{"formula": "clean (111)-oriented Cu2O surface", "case": "surface Cu atom (bonded to O, and to Cl of the adsorbate; 0.6 Å below the adsorbate-free surface's top heavy atom) beside reacted SiH2Cl2 (split into ClH2Si (on Cu and O) and Cl (on Cu)), adsorbate coverage of 0.81 per nm²", "xc": "HSE06 ΔSCF on r²SCAN+rVV10 geometries", "remark": "its lab check passed, but had no case like this; another termination may be more stable; the surface is metastable, as it has a lower form; includes a rearrangement of the slab; other products may be lower; less sure for a transition metal in a compound", "core-level Cu 2p3/2 binding-energy shift (relative to the substrate's own line) [eV]": 0.39}